{"formula": "Ru₅GaAl₄", "sg": "P4/mmm", "xc": "r2SCAN meta-GGA", "smallest principal value of unscreened ħω_p [eV]": 7.07, "lowest plasmon frequency [eV]": 2.14, "above-plasmon transparency window width [eV]": 0.00}
{"formula": "NbRuB", "sg": "Pmma", "xc": "r2SCAN meta-GGA", "smallest principal value of unscreened ħω_p [eV]": 1.97}
{"formula": "Rh₃S₈", "sg": "R3̄", "xc": "r2SCAN meta-GGA", "smallest principal value of unscreened ħω_p [eV]": 1.26}
{"formula": "Co2Si", "sg": "Pnma", "xc": "r2SCAN meta-GGA", "smallest principal value of unscreened ħω_p [eV]": 2.71, "lowest plasmon frequency [eV]": 22.33, "−Re(ε)/Im(ε) at a wavelength of 633 nm": 0.04}
{"formula": "MgCo₆P₄", "sg": "P6̄m2", "xc": "r2SCAN meta-GGA", "smallest principal value of unscreened ħω_p [eV]": 2.10, "lowest plasmon frequency [eV]": 21.55, "hyperbolic bandwidth [eV]": 0.00}
{"formula": "TiP₂", "sg": "Pnma", "xc": "r2SCAN meta-GGA", "smallest principal value of unscreened ħω_p [eV]": 1.71}
{"formula": "Ta3Ru2", "sg": "P4/mmm", "xc": "r2SCAN meta-GGA", "smallest principal value of unscreened ħω_p [eV]": 2.75, "lowest plasmon frequency [eV]": 16.36, "hyperbolic bandwidth [eV]": 0.00}
{"formula": "Ru₄AlGe₃", "sg": "P4/mmm", "xc": "r2SCAN meta-GGA", "smallest principal value of unscreened ħω_p [eV]": 5.35, "lowest plasmon frequency [eV]": 22.77, "hyperbolic bandwidth [eV]": 0.00}
{"formula": "Mo2C", "sg": "Pnnm", "xc": "r2SCAN meta-GGA", "smallest principal value of unscreened ħω_p [eV]": 5.32, "lowest plasmon frequency [eV]": 23.37}
{"formula": "Pt₃B", "sg": "P222₁", "xc": "r2SCAN meta-GGA", "smallest principal value of unscreened ħω_p [eV]": 3.81, "lowest plasmon frequency [eV]": 22.80}